crystal, space group, case, functional, remark, result
CaZnSbH (11-20) surface, R3m, 4.3 Å film, DFT (r2SCAN), -, surface energy per unit area 0.49 J/m2
MgHf2C, R-3m, -, TM, -, density of states N(E) averaged over approximately EF ± 0.2 eV 0.459 states/eV per atom; mean Fermi velocity ⟨vF⟩ 3.680 10⁵ m/s
HgGa4P4Se, R3m, -, HISS+SOC, -, computed electronic band gap 1.93 eV
Sc2Te3 (010) surface, C2/m, 18.2 Å film, hybrid DFT (HSE06), -, ionisation energy 5.20 eV
BaLaAuTe3, P21/m, "neutral Li interstitial, 24-atom cell, from the pure elements", DFT-PBEsol, doubtful, formation energy -0.81 eV
Nb2IrSi2, P4/mbm, -, DFT (LDA), -, density of states N(E) averaged over approximately EF ± 0.2 eV 0.843 states/eV per atom
InSb2Se, R3m, -, DFT (r2SCAN), -, density of states N(E) averaged over approximately EF ± 0.2 eV 0.380 states/eV per atom; mean Fermi velocity ⟨vF⟩ 5.991 10⁵ m/s
Ru3PtGeSi3, P4mm, -, MACE-MPA-0 (machine-learned potential), without LO-TO splitting, top zone-centre optical mode 360 cm-1